formula & symmetry & case & functional & remark & result \\
\hline
monoclinic C₅Ca₄Ni₃ & C2/m & dilute Mn impurity & DFT (r2SCAN) & it replaces Ni & dissolution energy at saturation 0.43 eV; solute-induced volume change 5.4 Å³ per solute atom; solute magnetic moment 2.7 μB \\
Bi3Se4 & R-3m & dilute Si solute & r2SCAN+rVV10 & it replaces Se & dissolution energy at saturation 0.33 eV; solute-induced volume change -12.8 Å³ per solute atom \\